clinosafflorite (cobalt diarsenide), H_i | HSE06 | (0/+1) CTL above the VBM 0.28 eV | (0/+1) CTL below the CBM 0.00 eV
CeZnIn(10-10) slab (P63/mmc, hexagonal), top layer half a plane of Ce, then ZnIn | r2SCAN | outward displacement of the outermost Ce atoms relative to the slab centre -0.10 Å
BaPtZnSn2(112) slab (P4/nmm, tetragonal), top layer Pt, then Sn | r2SCAN | vacuum work function 3.7 eV
alpha-alumina, v_O–H_i | HSE06 (remark: shallow levels aren't counted) | max. stable charge state 3 e | lower limit of the stable charge-state range -3 e
YSc2N3 (P-3m1, trigonal), H_i | DD-RSH-CAM | (0/+1) CTL above the VBM 0.92 eV | (0/+1) CTL below the CBM 0.00 eV
alpha-quartz germanium dioxide, Hf_Ge–v_Ge | HSE06 (remark: the host may rearrange around Hf_Ge–v_Ge(+1)) | (0/+1) CTL above the VBM 0.38 eV | (0/+1) CTL below the CBM 5.09 eV
MgCd7O8 (P3m1, trigonal), v_Cd, Wyckoff 3d, x = 0.5, y = 0.5, z = 0.99 | r2SCAN with HSE06 band edges | number of unpaired spins in charge state +2 0.00 | number of unpaired spins in charge state 0 0.00 | number of unpaired spins in charge state -1 1 | number of unpaired spins in charge state -2 0.00
eta-Cu2In(21-31) slab, top layer Cu, then In and, on the other side, top layer In, then Cu | r2SCAN | mean surface energy γ 0.85 J/m² | mean tensile surface stress averaged over in-plane directions 2.2 N/m
majindeite (Mg2Mo3O8), (10-10) surface plane, top layer half a plane of O, then O, from the bulk band edges | r2SCAN+U | ionisation energy 6.8 eV
MgZnSe2 (Pna21, orthorhombic), v_Se, at (0.09, 0.13, 0.38) on Wyckoff site 4a, growth optimized to form this defect | r2SCAN+rVV10 with HSE06 band edges | defect formation energy E^f for a mid-gap Fermi level 2.32 eV
VRh2Zn(011) slab (Pmmm, orthorhombic), top layer VZn, then 2 Rh | r2SCAN | surface energy σ 2.1 J/m²
Rb2AgAs3Se6 (P21/c, monoclinic), As_Ag | r2SCAN+rVV10 with HSE06 band edges (remark: further charges may be stable) | (0/+2) CTL above the VBM 0.59 eV | (0/+2) CTL below the CBM 1.55 eV